Computed values

Y10Pt5Bi in P4/nbm, tetragonal, species: H2 N2 O2 by r2SCAN meta-GGA => −ΔE_rxn for H2 uptake 2.10 eV per molecule, first-step H2 uptake by mass 0.29 %, −ΔE_rxn for N2 uptake 7.24 eV per molecule, first-step N2 uptake by mass 2.0 %, −ΔE_rxn for O2 uptake 12.51 eV per molecule, first-step O2 uptake by mass 3.5 %
Sc9Bi5O5 in P4/n, tetragonal, species: H2 H2O by r2SCAN+rVV10 => −ΔE_rxn for H2 uptake 1.98 eV per molecule, first-step H2 uptake by mass 0.09 %, −ΔE_rxn for H2O uptake 4.44 eV per molecule, first-step H2O uptake by mass 1.1 %
Sr3Ca3RhPd2 in P-62m, hexagonal, species: H2 O2 by r2SCAN meta-GGA => −ΔE_rxn for H2 uptake 1.90 eV per molecule, first-step H2 uptake by mass 0.14 %, −ΔE_rxn for O2 uptake 12.42 eV per molecule, first-step O2 uptake by mass 1.1 %
La2PdGa in Imma, orthorhombic, species: H2 O2 by r2SCAN meta-GGA => −ΔE_rxn for H2 uptake 1.91 eV per molecule, first-step H2 uptake by mass 0.15 %, −ΔE_rxn for O2 uptake 11.87 eV per molecule, first-step O2 uptake by mass 1.8 %